Computed values

We ran DFT-PBEsol on CoNiGeSi (Pmc21) and found that its electronic density of states near the Fermi level (within about 0.2 eV) is 0.348 states/eV per atom.
We ran DFT-PBEsol on HfZrSi2S8 (P422) and found that its cell volume per atom is 18 A^3/atom.
We ran DFT-PBEsol on FeMn2Te3 (R32) ((0001)-plane biaxial strain: -1.5%) and found that its electronic density of states near the Fermi level (within about 0.4 eV) is 1.025 states/eV per atom, its spin polarization around the Fermi energy is -40.83 % and its maximum spin magnetic moment on a single atom is 3.581 μ_B.
When Cu2Au (I4/mmm) (uniaxial strain ε = +1% along [110]) is calculated with EAM (force field), the cell volume per atom is 13 A^3/atom.